MgRh5 (P-62m) / DFT-PBEsol (remark: without LO-TO splitting) / ω_max(Γ): 324 cm⁻¹
BaMgAl (I4/mmm), +2% uniaxial strain along [110] / DFT-HSE06 (remark: without LO-TO splitting) / ω_max(Γ): 282 cm⁻¹
Sc4Au3In (R-3m) / DFT-HSE06 (remark: without LO-TO splitting) / ω_max(Γ): 222 cm⁻¹
AlB2P2As (Imm2) / DFT-PBEsol (remark: without LO-TO splitting) / ω_max(Γ): 692 cm⁻¹
Li2LaGaO4 (I-42m), on the lattice of Li2LaAlO4 / DFT-HSE06 (remark: without LO-TO splitting) / ω_max(Γ): 642 cm⁻¹
InAl3P3Sb (P3m1) / DFT-PBEsol (remark: without LO-TO splitting) / ω_max(Γ): 442 cm⁻¹
SiGe3 (R3m), -1.5% biaxial strain in the (0001) plane / GFN1-xTB (tight binding) (remark: without LO-TO splitting) / ω_max(Γ): 339 cm⁻¹
ZrRuCl6 (P31m) / rVV10 (remark: without LO-TO splitting) / ω_max(Γ): 326 cm⁻¹
SiF4 (I-43m) / HSE06+D3 (remark: without LO-TO splitting) / ω_max(Γ): 987 cm⁻¹
GaAlP2 (R3m), +1.5% biaxial strain in the (0001) plane, other dimensions held / N12 (remark: without LO-TO splitting) / ω_max(Γ): 436 cm⁻¹
W4Ru (I4/m) / PET-OMAD-S (machine-learned potential) (remark: without LO-TO splitting) / ω_max(Γ): 195 cm⁻¹
MgLaCu2Ge2 (P-3m1) / SevenNet-l3i5 (machine-learned potential) (remark: without LO-TO splitting) / ω_max(Γ): 253 cm⁻¹
CoAlSb (F-43m) / SevenNet-l3i5 (machine-learned potential) (remark: without LO-TO splitting) / ω_max(Γ): 258 cm⁻¹
Y6Zn3AlGa2 (Immm) / PET-OMat-S (machine-learned potential) (remark: without LO-TO splitting) / ω_max(Γ): 246 cm⁻¹
V2AuCu (P4/mmm) / DFT-PBEsol (remark: without LO-TO splitting) / ω_max(Γ): 268 cm⁻¹
Cd2GeSiAs4 (I-4), P = 1.5 GPa / PET-OMAD-S (machine-learned potential) (remark: without LO-TO splitting) / ω_max(Γ): 381 cm⁻¹